Crystal  Symmetry  Case  Method  Remark  Result
As1 Ti1  P63/mmc  Si at the As position (site 1 of 2), site fraction 1/16  LAK  doubtful: the cell isn't fully relaxed  average DOS within approximately ±0.4 eV of the Fermi level 0.517 states/eV per atom
Li1 S6 Ti3  P-3m1  vanadium at the Ti position (site 1 of 2), site fraction 1/12  r2SCAN  -  average DOS within approximately ±0.4 eV of the Fermi level 0.326 states/eV per atom; degree of spin polarisation around EF 21.30 %; net magnetic moment of the simulation cell (spin only) 2.785 μ_B; maximum atom-resolved spin moment 1.723 μ_B
Co3 Ge1 Hf1 Si3 Ti1  Pm  -  LDA  -  average DOS within approximately ±0.4 eV of the Fermi level 0.684 states/eV per atom
hercynite (FeAl2O4)  -  neutral O vacancy, 28 atoms/cell  PBEsol  doubtful  average DOS within approximately ±0.4 eV of the Fermi level 0.411 states/eV per atom; degree of spin polarisation around EF -0.18 %
CrB-type CaSi  Cmcm  Ga at the Si position, 25% Ga-doped  PBE  -  average DOS within approximately ±0.4 eV of the Fermi level 0.366 states/eV per atom
LaMo6S8  R-3  Br substituting for S (4-fold site), 1 in 16  r²SCAN+SOC  doubtful  average DOS within approximately ±0.4 eV of the Fermi level 0.180 states/eV per atom
Hf2 N5 Nb1 Ti2  R3m  Zr at the Hf position (site 1 of 2), 25% Zr-doped  LDA  -  average DOS within approximately ±0.4 eV of the Fermi level 0.375 states/eV per atom
CsTiI2Cl  P4/mmm  -  RPBE  -  average DOS within approximately ±0.4 eV of the Fermi level 0.535 states/eV per atom; degree of spin polarisation around EF 99.57 %; maximum atom-resolved spin moment 1.631 μ_B
ordered W0.5Mo0.5Ge0.5Si1.5  P4mm  at a (001) biaxial strain of +2%  PBE  -  average DOS within approximately ±0.4 eV of the Fermi level 0.149 states/eV per atom
YSc3B8  P6/mmm  N substituting for B (site 1 of 2), 1 in 16  AM05  -  average DOS within approximately ±0.4 eV of the Fermi level 0.289 states/eV per atom
Si4Ge3C  P-43m  neutral Si-on-C antisite, 32-atom cell  PBEsol  -  average DOS within approximately ±0.4 eV of the Fermi level 0.059 states/eV per atom
alpha-Pt2Si  -  Bi at the Si position, site fraction 1/8  LDA  -  average DOS within approximately ±0.4 eV of the Fermi level 0.254 states/eV per atom
Cu1 O4 Sn3  P4mm  -  LDA  doubtful  average DOS within approximately ±0.4 eV of the Fermi level 0.208 states/eV per atom
NbSTe  R3m  -  PBE+D3(BJ)  doubtful  average DOS within approximately ±0.4 eV of the Fermi level 0.758 states/eV per atom
C5 Si7  P3m1  H at the C position (site 5 of 5), 20% H-doped  MS2  -  average DOS within approximately ±0.4 eV of the Fermi level 0.106 states/eV per atom
C5 Ge1 Sn6  P3m1  -  LDA  -  average DOS within approximately ±0.4 eV of the Fermi level 0.132 states/eV per atom